Calculated properties

compound & case & theory & remark & result \\
\hline
ligand redistribution SnCl$_{4}$(g) + Al(C$_{2}$H$_{5}$)$_{3}$(g) → Sn(C$_{2}$H$_{5}$)Cl$_{3}$(g) + Al(C$_{2}$H$_{5}$)$_{2}$Cl(g) & - & ωB97X-D3(BJ) & - & entropy of activation at 298 K with respect to the free reactants (singlet channel, 1 bar standard state) -186.2 J/(mol K); ZPVE term in the enthalpy barrier for the singlet channel with respect to infinitely separated reactants 7.1 kJ mol⁻¹ \\
gas-phase formation of TiCl$_{4}$ and CH$_{4}$ from Ti(CH$_{3}$)Cl$_{3}$ and HCl by protonolysis & - & ωB97X-D3(BJ) & - & entropy of activation at 298 K with respect to the free reactants (singlet channel, 1 bar standard state) -148.6 J/(mol K); ZPVE term in the enthalpy barrier for the singlet channel with respect to infinitely separated reactants 3.0 kJ mol⁻¹ \\
the gas-phase reaction SiCl(CH3)3 + Si(OOH)(OSiH3)3 → Si(CH3)3(OOSi(OSiH3)3) + HCl & second reactant: a molecular model of a hydroperoxide; surface modeled: silica & ωB97X-D3(BJ) & - & entropy of activation at 298 K with respect to the free reactants (singlet channel, 1 bar standard state) -195.2 J/(mol K); ZPVE term in the enthalpy barrier for the singlet channel with respect to infinitely separated reactants 3.7 kJ mol⁻¹ \\
the gas-phase protolysis Ir(EtCp)(cod) + CH3OH → Ir(CH3O)(cod) + EtCpH & EtCpH: 1-ethylcyclopentadiene, cod: 1,5-cyclooctadiene & ωB97X-D3(BJ) & - & entropy of activation at 298 K with respect to the free reactants (singlet channel, 1 bar standard state) -176.5 J/(mol K); ZPVE term in the enthalpy barrier for the singlet channel with respect to infinitely separated reactants -6.4 kJ mol⁻¹ \\
gas-phase protolysis TiCpCl3 + CH3OH → Ti(CH3O)CpCl2 + HCl & - & ωB97X-D3(BJ) & - & entropy of activation at 298 K with respect to the free reactants (singlet channel, 1 bar standard state) -183.2 J/(mol K); ZPVE term in the enthalpy barrier for the singlet channel with respect to infinitely separated reactants -5.6 kJ mol⁻¹ \\
the gas-phase addition OsO4 + HCHO → OsO2(HCOO)(OH) & - & ωB97X-D3(BJ) & - & entropy of activation at 298 K with respect to the free reactants (singlet channel, 1 bar standard state) -140.0 J/(mol K); ZPVE term in the enthalpy barrier for the singlet channel with respect to infinitely separated reactants -3.4 kJ mol⁻¹ \\
gas-phase ligand exchange SiH3N(CH3)2 + Zn(C2H5)2 → SiH3CH2CH3 + Zn(N(CH3)2)(C2H5) & - & ωB97X-D3(BJ) & - & entropy of activation at 298 K with respect to the free reactants (singlet channel, 1 bar standard state) -206.5 J/(mol K); ZPVE term in the enthalpy barrier for the singlet channel with respect to infinitely separated reactants 6.4 kJ mol⁻¹ \\
the gas-phase silylation Nb((CH3)3CN)(N(CH3)2)3 + Si2H6 → Nb((CH3)3CN)(N(CH3)2)2(SiH3) + SiH3N(CH3)2 & - & ωB97X-D3(BJ) & - & entropy of activation at 298 K with respect to the free reactants (singlet channel, 1 bar standard state) -205.6 J/(mol K); ZPVE term in the enthalpy barrier for the singlet channel with respect to infinitely separated reactants 13.6 kJ mol⁻¹ \\
gas-phase addition of HCl to MoO2F2 to form MoO(OH)ClF2 & - & ωB97X-D3(BJ) & - & entropy of activation at 298 K with respect to the free reactants (singlet channel, 1 bar standard state) -143.6 J/(mol K); ZPVE term in the enthalpy barrier for the singlet channel with respect to infinitely separated reactants 1.3 kJ mol⁻¹ \\
gas-phase abstraction Ru(EtCp)(dmpd) + H → Ru(CH3C(CH2)CHC(CH2)CH2)(EtCp) + H2 & dmpd: 2,4-dimethylpentadienyl & ωB97X-D3(BJ) & - & activation entropy ΔS‡ at 298 K and 1 bar for the doublet pathway from isolated reactants -93.5 J/(mol K); ZPVE term in the enthalpy barrier for the doublet channel with respect to infinitely separated reactants -6.5 kJ mol⁻¹ \\
gas-phase reaction HfCpCl3 + HOSiH2OSiH2OH → Hf(OSiH2OSiH2OH)Cl3 + CpH & second reactant: a molecular model of a pair of neighbouring silanols; surface modeled: silica & ωB97X-D3(BJ) & another of the model's groups binds in the highest saddle, which may lie too low & entropy of activation at 298 K with respect to the free reactants (singlet channel, 1 bar standard state) -228.3 J/(mol K); ZPVE term in the enthalpy barrier for the singlet channel with respect to infinitely separated reactants -9.4 kJ mol⁻¹ \\
the gas-phase silylation NbBr5 + SiH4 → Nb(SiH3)Br4 + HBr & - & ωB97X-D3(BJ) & - & entropy of activation at 298 K with respect to the free reactants (singlet channel, 1 bar standard state) -142.3 J/(mol K); ZPVE term in the enthalpy barrier for the singlet channel with respect to infinitely separated reactants 0.1 kJ mol⁻¹ \\
gas-phase protolysis Cu(iPr-amd) + CH3OH → Cu(CH3O) + HiPr-amd & HiPr-amd: N,N'-diisopropylacetamidine, iPr-amd: N,N'-diisopropylacetamidinate & ωB97X-D3(BJ) & - & entropy of activation at 298 K with respect to the free reactants (singlet channel, 1 bar standard state) -186.8 J/(mol K); ZPVE term in the enthalpy barrier for the singlet channel with respect to infinitely separated reactants -1.1 kJ mol⁻¹ \\
bimolecular gas-phase insertion step SiCl$_{2}$ + TiF$_{4}$ → Ti(SiCl$_{2}$F)F$_{3}$ & - & ωB97X-D3(BJ) & - & entropy of activation at 298 K with respect to the free reactants (singlet channel, 1 bar standard state) -153.1 J/(mol K); ZPVE term in the enthalpy barrier for the singlet channel with respect to infinitely separated reactants 2.1 kJ mol⁻¹ \\
the gas-phase abstraction Ru(C2H5)Cp(CO)2 + H → Ru(C2H4)Cp(CO)2 + H2 & - & ωB97X-D3(BJ) & - & activation entropy ΔS‡ at 298 K and 1 bar for the doublet pathway from isolated reactants -95.1 J/(mol K); ZPVE term in the enthalpy barrier for the doublet channel with respect to infinitely separated reactants -6.9 kJ mol⁻¹ \\
TaCl$_{5}$ + SiH$_{3}$N(CH$_{3}$)$_{2}$ → Ta(N(CH$_{3}$)$_{2}$)Cl$_{4}$ + SiH$_{3}$Cl (ligand exchange, gas phase) & - & ωB97X-D3(BJ) & - & entropy of activation at 298 K with respect to the free reactants (singlet channel, 1 bar standard state) -204.0 J/(mol K); ZPVE term in the enthalpy barrier for the singlet channel with respect to infinitely separated reactants 9.4 kJ mol⁻¹ \\
ligand redistribution SiH$_{2}$Cl$_{2}$(g) + BH$_{3}$(g) → SiH$_{3}$Cl(g) + BH$_{2}$Cl(g) & - & ωB97X-D3(BJ) & - & entropy of activation at 298 K with respect to the free reactants (singlet channel, 1 bar standard state) -149.4 J/(mol K); ZPVE term in the enthalpy barrier for the singlet channel with respect to infinitely separated reactants 14.7 kJ mol⁻¹ \\
Ir(acac)(CO)$_{2}$ + SiH$_{2}$Cl$_{2}$ → IrH(SiHCl$_{2}$)(acac)(CO)$_{2}$ (oxidative addition, gas phase) & acac: acetylacetonate & ωB97X-D3(BJ) & - & entropy of activation at 298 K with respect to the free reactants (singlet channel, 1 bar standard state) -172.5 J/(mol K); ZPVE term in the enthalpy barrier for the singlet channel with respect to infinitely separated reactants 0.5 kJ mol⁻¹ \\
the gas-phase reaction Hf(CH3O)3Cp + cyclo[NHSiH2NHSiH2] → Hf(NHSiH2NHSiH2(cyclo[CHCHCHCHCH]))(CH3O)3 & second reactant: a molecular model of a silazane ring of two Si; surface modeled: silicon nitride & ωB97X-D3(BJ) & another of the model's groups binds in the highest saddle, which may lie too low; a structure keeps a stray imaginary mode & entropy of activation at 298 K with respect to the free reactants (singlet channel, 1 bar standard state) -200.8 J/(mol K); ZPVE term in the enthalpy barrier for the singlet channel with respect to infinitely separated reactants 7.7 kJ mol⁻¹ \\
gas-phase ligand exchange Mo((CH3)3CN)2(N(CH3)2)2 + Si2H6 → MoH((CH3)3CN)2(N(CH3)2) + CH3N(CH3)SiH2SiH3 & - & ωB97X-D3(BJ) & - & entropy of activation at 298 K with respect to the free reactants (singlet channel, 1 bar standard state) -215.1 J/(mol K); ZPVE term in the enthalpy barrier for the singlet channel with respect to infinitely separated reactants 12.4 kJ mol⁻¹ \\
bimolecular gas-phase insertion step SiH$_{2}$ + VOCl$_{3}$ → VO(SiH$_{2}$Cl)Cl$_{2}$ & - & ωB97X-D3(BJ) & - & entropy of activation at 298 K with respect to the free reactants (singlet channel, 1 bar standard state) -140.8 J/(mol K); ZPVE term in the enthalpy barrier for the singlet channel with respect to infinitely separated reactants 8.4 kJ mol⁻¹ \\
gas-phase formation of SiI(CH$_{3}$)$_{3}$ and H$_{2}$ from SiH(CH$_{3}$)$_{3}$ and HI by protonolysis & - & ωB97X-D3(BJ) & - & entropy of activation at 298 K with respect to the free reactants (singlet channel, 1 bar standard state) -139.8 J/(mol K); ZPVE term in the enthalpy barrier for the singlet channel with respect to infinitely separated reactants 6.6 kJ mol⁻¹ \\
formation of CrO(NH$_{2}$)(OH)Cl$_{2}$ from CrO$_{2}$Cl$_{2}$ and NH$_{3}$ via gas-phase addition & - & ωB97X-D3(BJ) & - & entropy of activation at 298 K with respect to the free reactants (singlet channel, 1 bar standard state) -148.5 J/(mol K); ZPVE term in the enthalpy barrier for the singlet channel with respect to infinitely separated reactants -1.6 kJ mol⁻¹ \\
the gas-phase oxidative addition Ru(acac)2(CO) + HCl → RuH(acac)2Cl(CO) & acac: acetylacetonate & ωB97X-D3(BJ) & - & entropy of activation at 298 K with respect to the free reactants (singlet channel, 1 bar standard state) -151.3 J/(mol K); ZPVE term in the enthalpy barrier for the singlet channel with respect to infinitely separated reactants 6.5 kJ mol⁻¹ \\